{"formula": "NaReN2", "sg": "P6_3/mmc", "xc": "r²SCAN", "mean atomic volume [Å³ per atom]": 10.4}